Calculated properties

When ordered In0.25Ga0.75As0.125P0.375Sb0.5 (space group Fmm2, No. 42) is calculated with HSE06, the formation energy is -0.29 eV per atom.

We ran HSE06 on a neutral Sn vacancy defect in Cu2ZnSnO4 (space group C2/m, No. 12) (32-atom simulation cell) and found that its calculated widest gap near the Fermi level is 0.918 eV, its calculated gap between filled and empty levels is 0.000 eV, its net spin moment of the cell is 4 μB and its largest spin moment on one atom is 0.478 μB.

We ran r2SCAN on La2AgSi2 (space group C2/m, No. 12) and found that its formation energy is -0.68 eV per atom.

We ran PBEsol on a substitutional P impurity at the S site in MgAg2GeS4 (space group I-4, No. 82) (on 1 of 16 sublattice sites) and found that its calculated widest gap near the Fermi level is 0.795 eV and its calculated gap between filled and empty levels is 0.023 eV.

When NiBiO4 (space group I41md, No. 109) is calculated with r2SCAN, the volume is 11.6 Å³ per atom.

We ran r2SCAN on CdHg2Zn2Se5 (space group I-4m2) and found that its volume is 26.5 Å³ per atom.

When a two-dimensional crystal of RhSbS3 (space group P21/m, No. 11) (1-layer) is calculated with HSE06+D3(BJ), the calculated smallest direct gap is 1.268 eV.

When a two-dimensional crystal of InTe (space group R-3m, No. 166) (layer count 3) is calculated with SevenNet-l3i5+D3(BJ) (machine-learned potential), the cleavage energy is 0.27 J/m².

When ScPtGe (space group Pnma, No. 62) is calculated with HSE06 (remark: doubtful: it includes the strain energy of another functional's geometry), the formation energy is -1.24 eV per atom.

When a neutral Sb vacancy defect (8-fold site) in RbMg4Sb3 (space group R-3m, No. 166) (32-atom simulation cell) is calculated with HSE06 (remark: doubtful), the net spin moment of the cell is 0.500 μB and the largest spin moment on one atom is 0.011 μB.

When neutral N in an interstitial position in Mo3MnGa2C2 (space group P3m1, No. 156) (32-atom simulation cell) is calculated with BEEF-vdW, the density of states within about 0.4 eV of the Fermi level is 0.539 states/eV per atom, the spin polarisation near the Fermi level is -11.22 %, the net spin moment of the cell is 8.117 μB and the largest spin moment on one atom is 2.514 μB.

When Cs2Rb2RhO4 (space group Cm, No. 8) is calculated with PBEsol+SOC, the largest spin moment on one atom is 1.526 μB and the largest orbital moment on one atom, in size is 0.087 μB.